DFT results

r2SCAN run on BaAgZnGe2 (I-4m2) finished: avg. Bader charge (Ba) = 1.25 e, avg. Bader charge (Ag) = -0.28 e, avg. Bader charge (Zn) = 0.17 e, avg. Bader charge (Ge) = -0.57 e
r²SCAN+rVV10 run on Bi2Pd2Ba (P21/m) finished: avg. Bader charge (Ba) = 1.29 e, avg. Bader charge (Pd) = -0.62 e, avg. Bader charge (Bi) = -0.03 e